Simulation summary

* cubic BN (F-43m) with Be on 1.56% of the B sites (1.3×10²¹ cm⁻³), periodic array of neutral dopants, at the undoped r2SCAN lattice, no spin-orbit coupling: TASK on r2SCAN geometries (remark: the same calculation in HSE06 missed its lab check) calculated change in the band gap on doping (between the host-like band edges) -0.033 eV
* W-doped InGaZnO4 (R3m, 4% of Ga sites, 4.9×10²⁰ cm⁻³), crystal with Ga and Zn in separate layers, periodic array of neutral dopants, at the undoped r2SCAN lattice, site symmetry 3m, no spin-orbit coupling: LAK on r2SCAN geometries (remark: the same calculation in HSE06 missed its lab check; another form is close in energy, and other methods may prefer it) calculated change in the band gap on doping (between the host-like band edges) 0.025 eV